Simulation summary

Na4AgF5 (Immm), Mg on Na's site, site 4i at 0 0 0.2 by r2SCAN with HSE06 band edges (remark: further charges may be stable) => unpaired-spin count for q = +1 0.00, unpaired-spin count for q = 0 1
Li8TaNb7O24 (R3), interstitial H by r2SCAN with HSE06 band edges => unpaired-spin count for q = +1 0.00, unpaired-spin count for q = 0 1, unpaired-spin count for q = -1 0.00
RbTi2Br9 (P2/c), interstitial H by r2SCAN+rVV10 with HSE06 band edges => unpaired-spin count for q = +1 0.00, unpaired-spin count for q = 0 1, unpaired-spin count for q = -1 2
K3Na2SnP3 (Cmce), P vacancy, site 16g at 0.16 0.22 0.6 by r2SCAN+rVV10 with HSE06 band edges (remark: further charges may be stable) => unpaired-spin count for q = +2 1, unpaired-spin count for q = +1 0.00, unpaired-spin count for q = 0 1
BiGaTeO6 (P312), Ga_Te by r2SCAN with HSE06 band edges => unpaired-spin count for q = -2 1, unpaired-spin count for q = -3 0.00
4H-SiC (P63mc), Be on C's site, site 2a at 0 0 0.19 by r2SCAN with HSE06 band edges (remark: further charges may be stable) => unpaired-spin count for q = +4 0.00, unpaired-spin count for q = +3 1, unpaired-spin count for q = +2 0.00, unpaired-spin count for q = 0 2, unpaired-spin count for q = -1 1, unpaired-spin count for q = -2 0.00
TlCd(NO2)3 (R3), F_O, 9b position, fractional coordinates 0.0, 0.77, 0.29 by r2SCAN with HSE06 band edges (remark: further charges may be stable) => unpaired-spin count for q = +1 0.00, unpaired-spin count for q = 0 1
perovskite lanthanum rhodate, C_O, crystallographic site 4c, frac. coords. [0.48, 0.25, 0.6] by r2SCAN with HSE06 band edges (remark: further charges may be stable) => unpaired-spin count for q = +1 1, unpaired-spin count for q = 0 0.00
Sc2CF2 (P-3m1), interstitial C by r2SCAN+rVV10 with HSE06 band edges => unpaired-spin count for q = +4 0.00, unpaired-spin count for q = +3 1, unpaired-spin count for q = +2 0.00, unpaired-spin count for q = +1 1, unpaired-spin count for q = 0 0.00, unpaired-spin count for q = -1 1
silver permanganate (P21/c), v_O, 4e Wyckoff site, (x, y, z) = (0.2, 0.65, 0.09) by r2SCAN with HSE06 band edges (remark: further charges may be stable) => unpaired-spin count for q = +2 0.00, unpaired-spin count for q = +1 1, unpaired-spin count for q = 0 0.00
PZT 80/20 (Cm), v_Ti by r2SCAN with HSE06 band edges (remark: further charges may be stable) => unpaired-spin count for q = +1 1, unpaired-spin count for q = 0 2, unpaired-spin count for q = -4 0.00
gamma-Si3N4 (Fd-3m), Si on N's site by r2SCAN with HSE06 band edges => unpaired-spin count for q = +3 0.00, unpaired-spin count for q = +2 1, unpaired-spin count for q = +1 0.00, unpaired-spin count for q = 0 1, unpaired-spin count for q = -1 0.00
hexagonal gallium(III) sulfide (P61), Ga_i by r2SCAN with HSE06 band edges => unpaired-spin count for q = +3 0.00, unpaired-spin count for q = +1 0.00, unpaired-spin count for q = 0 1, unpaired-spin count for q = -1 0.00
HgZn3Te4 (Pmn21), Te_Hg by r2SCAN+rVV10 with HSE06 band edges (remark: further charges may be stable) => unpaired-spin count for q = +2 0.00, unpaired-spin count for q = +1 1, unpaired-spin count for q = 0 0.00, unpaired-spin count for q = -2 0.00
half-Heusler ScPdSb (F-43m), Sb vacancy by r2SCAN with HSE06 band edges (remark: further charges may be stable) => unpaired-spin count for q = +1 0.00, unpaired-spin count for q = 0 1
KNa2BO3 (Pmmn), N_O, 4f position, fractional coordinates 0.54, 0.25, 0.66 by r2SCAN with HSE06 band edges => unpaired-spin count for q = +1 0.00, unpaired-spin count for q = 0 1, unpaired-spin count for q = -1 0.00